First-principles data

(cyclopentadienyl)tris(dimethylamido)hafnium adsorbed on a full inhibitor layer of (dimethylamino)trimethylsilane (bound by SiMe3(NMe2) → SiC5H14N* + ½ H2; 2.0 per nm²), less one molecule per cell, on bare W(110) (1.48 nm² cell, gas at 10 Pa) was studied in transition-state theory on rev-vdW-DF2//r2SCAN+rVV10 (remark: not checked against measurements; with estimated vibrations), where its log10 of the equilibrium fractional coverage of the molecular (non-dissociated) precursor state at 250 °C, ignoring its reactions equals -1.3.

an m-Hf₀.₅Zr₀.₅O₂ (010) slab in vacuum (P21/c, 6 cation layers) (Hf and Zr ordered on alternate planes, bare slab biaxially strained by -1.5%) was studied in r2SCAN+rVV10 (remark: not checked against measurements; the k-mesh can miss a band edge), where its electron affinity χ referenced to the bulk CBM on the side with the higher vacuum level equals 3.92 eV and its E_vac − E_CBM(bulk) at the face with the lower vacuum level equals 3.89 eV.

Within HSE06 + one-dimensional multiphonon theory, N-site Se in β-trisilicon tetranitride (P6₃/m) (N site, CN = 3 (Si), d_avg = 1.73 Å, M = 0 μB (q = +1), 1 μB (q = 0), metastable at q = +1) (remark: one charge is never the lowest (negative U); one vibration describes it poorly; such values missed their lab check badly, and real capture can be far faster) is found to have a hole capture cross-section σp at room temperature via direct multiphonon emission, defect charge q = 0 before capture of 8.1e-20 cm², a hole capture cross-section σp at 150 K via direct multiphonon emission, defect charge q = 0 before capture of 2.7e-20 cm², a hole capture cross-section σp at 450 K via direct multiphonon emission, defect charge q = 0 before capture of 2.6e-19 cm², a direct multiphonon rate coefficient for hole capture at room temperature into the defect with initial charge q = 0 of 9.4e-13 cm³/s and an Ea of the hole-capture cross-section σp(T) around 300 K (initial charge state q = 0) of 0.06 eV.

Within r2SCAN+rVV10, SF₄ adsorbed on the amorphous SiO₂ surface carrying 4.1 OH per square nanometre (molecularly adsorbed at 0.69 per nm²) (remark: one small patch, and a learned potential made the glass; the surface is metastable, as it has a lower form) is found to have a net Bader charge of the adsorbate of -0.02 e and a vacuum level shift upon adsorption of 0.07 eV.

Within r2SCAN+rVV10, an interfacial Si dangling bond with two Si and one Ge neighbours at HfO₂/SiO₂ on Si₀.₅Ge₀.₅(001) coherently strained to Si (0.5 Å into the Si0.5Ge0.5 from interface 1, the upper (001) face of Si0.5Ge0.5 against SiO2, total charge 0, reaction: Si• + H2 → Si-H + H) (remark: one path at one site in one model; the bonds that change differ from those named; the released atom ends up bonded, not free; the same calculation in HSE06 missed its lab check) is found to have an activation barrier in the forward direction of 1.45 eV, a reverse reaction barrier of 1.24 eV and a reaction energy ΔEr (EFS − EIS) of 0.21 eV.

The etch step CH3Cl(g) → CH3 (on 1 O) + Cl (on 1 Sn) (CH3Cl breaking its C-Cl bond) on bare rutile SnO2(110) (1.29 nm² cell) was studied in transition-state theory on HSE06-D3(BJ)//r2SCAN+rVV10 (remark: not checked against measurements; sensitive to the slab's thickness), where its common logarithm of the rate in s⁻¹ per empty site for crossing the barrier from the gas at 1 Torr and 250 °C equals -2.5, its common logarithm of the rate in s⁻¹ per empty site for crossing the barrier from the gas at 1 Torr and 600 °C equals -0.7, its log10 of the rate constant in s⁻¹ for reaction from the adsorbed state at 25 °C equals -10.2, its log10 of the rate constant in s⁻¹ for reaction from the adsorbed state at 250 °C equals -0.8 and its log10 of the rate constant in s⁻¹ for reaction from the adsorbed state at 600 °C equals 4.3.

Within rev-vdW-DF2, SiICH₂CHCH₂ on Si-terminated NiSi₂(111) is found to have a net Bader charge of the adsorbate of -1.01 e, a Δφ on adsorption at 1.15 nm² per adsorbate of -0.22 eV and a top harmonic vibrational frequency of the adsorbed species of 2976 cm⁻¹.

The reaction Mo(NtBu)2(NMe2)2 → Mo(NtBu)2(NMe2)* + NMe2* (Mo(NtBu)2(NMe2)2 = bis(tert-butylimido)bis(dimethylamido)molybdenum) at a full inhibitor layer of trimethoxy(propyl)silane (bound by Si(nPr)(OMe)3 → SiC5H13O2* + CH3O*; 1.7 per nm²) on pristine TiN(100) (simulation cell cross-section 1.78 nm²) was studied in rev-vdW-DF2//r2SCAN+rVV10 (remark: not checked against measurements; its electronic state is in doubt), where its energy of the transition state with respect to the separated reactants equals 1.76 eV, its Ea from the adsorbed state equals 2.37 eV and its ΔETS, inhibited minus uninhibited surface, each at its best site equals 3.94 eV.

Within ωB97M-V//ωB97X-D3(BJ), the gas-phase dissociation SiHEt⁻ → SiEt⁻ + H (remark: not checked against measurements) is found to have a dissociation energy D_0 of 3.17 eV.

An O atom (bonded to 3 In and 1 Zn; 3.55 Å from the defect) at an O vacancy (charge 0; the missing O was bonded to 1 In, 1 Ga and 1 Zn; nearest metals Zn at 1.6 Å, Ga at 1.9 Å, In at 1.9 Å, Ga at 2.6 Å and Ga at 3.0 Å) in amorphous form of InGaZnO₄ was studied in LAK on r2SCAN geometries (remark: such values missed their lab check; a learned potential made the glass; the sign means little, as η is near 1), where its ¹⁷O quadrupole coupling constant (C_Q) equals 2.02 MHz.

Within rev-vdW-DF2, CH3O adsorbed on Al-terminated RuAl(100) is found to have a shortest O–Al bond length between adsorbate and surface of 1.97 angstrom, a largest C-H bond length inside the adsorbate of 1.11 angstrom and a r(C–O) within the adsorbate of 1.43 angstrom.

Within LAK on r2SCAN geometries, a Zn atom (bonded to 4 O; 3.68 Å from the defect) at interstitial H (charge -1; as H on metal; nearest metals Zn at 1.6 Å, Zn at 2.7 Å, Zn at 2.8 Å, Zn at 3.0 Å and Zn at 3.2 Å) in amorphous Ga-Zn oxide (Ga:Zn = 1:5) (remark: such values missed their lab check; a learned potential made the glass; usually not the lowest form at this charge; includes a lasting rearrangement of the glass) is found to have a ⁶⁷Zn quadrupole coupling C_Q (eQV_zz/h) of 21.3 MHz.

gaseous IrO2Cl2 (name: dichlorodioxoiridium) was studied in PBE0-D3(BJ)//ωB97X-D3(BJ) (remark: not checked against measurements), where its adiabatic ionization energy (AIE) equals 9.94 eV, its EA_v equals 2.95 eV and its adiabatic EA equals 4.08 eV.

the sixth intermediate in the aqueous cleavage of the Si-N bond of Si(NHSiH3)2(OH)-NHSiH3 (a cluster model of silicon nitride) by HF with H3PO4 (3 further explicit waters, etchant at 1 mol/L, its parts already together, associative path; at this point: adduct) was studied in ωB97M-V/SMD//B3LYP-D4, where its bond order (Wiberg) of the Si–N linkage to the departing fragment equals 0.44, its intrinsic atomic orbital partial charge on the central silicon atom equals 1.81 e, its IAO charge q(N) of the leaving atom equals -0.93 e and its Si-F Wiberg bond order (new bond) equals 0.48.

Within PBEsol ΔSCF on r2SCAN+rVV10 geometries, a Cl atom (in Cl3Hf; bonded to Hf; Cl-Hf 2.33 Å) of the adsorbed product of the step Si-H* + HfCl4 → Si-HfCl3* + HCl on 4H-SiC(0001), with one H on each top Si atom (coverage 1.02 per nm²) (remark: not checked against measurements; the product may have lower forms) is found to have a Cl 2p3/2 core-level shift (CLS) from the line of Cl bound to Hf in gas-phase HfCl₄ of -2.03 eV.

gaseous SiH3(OAc) (name: (acetato)silane) was studied in binary-encounter-Bethe (BEB) theory on Hartree-Fock orbitals with an ωB97M-V threshold (remark: not checked against measurements), where its total electron impact ionisation cross-section at 100 eV equals 10.4 Å², its total electron impact ionisation cross-section at 200 eV equals 8.57 Å², its total electron impact ionisation cross-section at 500 eV equals 5.16 Å² and its total electron impact ionisation cross-section at 1000 eV equals 3.16 Å².